Calculated properties

When the etch step (*Si)SiHF2 + H2O(g) → *SiH + SiHF2(OH)(g) (H2O breaking the last Si-Si back bond) on Si(111), with one H on each top Si atom (1.15 nm² cell) is calculated with r2SCAN+rVV10 (remark: its k-points omit Γ, so the gap may be too wide), the lowest unoccupied level of the slab (after the step, with any gaseous product gone, relative to vacuum) is -3.62 eV.